Q: What does HISS give for Ti_In near the a-HfO2/a-In2O3 interface (3.0 Å deep in a-In2O3, measured from interface 1) (remark: one site in one model; shallow levels aren't counted)?
A: The stable charge with the Fermi level at the VBM of amorphous In2O3 is 3 e and the stable charge with the Fermi level at the CBM of amorphous In2O3 is 1 e.